Q: What does GGA-PBE give for a neutral single vacancy (V_Fe) in Fe (iron) (space group I4/mmm) (simulation box of 32 atoms)?
A: The density of states within about 0.4 eV of the Fermi level is 1.293 states/eV per atom, the spin polarisation near the Fermi level is -0.11 %, the net spin moment of the cell is 2.411 μB and the largest spin moment on one atom is 2.068 μB.

Task: estimate the r²SCAN result for Cr₅I₄P₄ (space group P3m1).
Answer: density of states within about 0.4 eV of the Fermi level 0.257 states/eV per atom, spin polarisation near the Fermi level 60.46 % and largest spin moment on one atom 2.756 μB

Q: What does GGA-PBE give for a neutral native Se interstitial (Seᵢ) in CdSeSnTe (space group R3m) (simulation box of 28 atoms)?
A: The density of states within about 0.4 eV of the Fermi level is 0.148 states/eV per atom.

Task: estimate the r²SCAN result for neutral antisite Ni on the Al sublattice (Ni_Al) (site 3 of 4) in intermetallic NiCu₂Al₄ (space group R3m) (simulation box of 28 atoms).
Answer: density of states within about 0.4 eV of the Fermi level 0.438 states/eV per atom

Q: What does r²SCAN+D3(BJ) give for neutral antisite Nb on the Mo sublattice (Nb_Mo) in niobium molybdenum selenide (NbMoSe₄) (space group Cm) (simulation box of 36 atoms) (remark: doubtful)?
A: The density of states within about 0.4 eV of the Fermi level is 0.463 states/eV per atom.

Task: estimate the r²SCAN result for La5Sn3 (space group P63/mcm).
Answer: density of states within about 0.4 eV of the Fermi level 0.900 states/eV per atom

Task: estimate the LDA result for intermetallic LiPdAl₂ (space group Fm3̄m).
Answer: density of states within about 0.4 eV of the Fermi level 0.211 states/eV per atom

Task: estimate the GGA-PBEsol result for a neutral Mo-on-Hf antisite (site 1 of 2) in Hf3MoC4 (space group R-3m) (32-atom cell).
Answer: density of states within about 0.4 eV of the Fermi level 0.273 states/eV per atom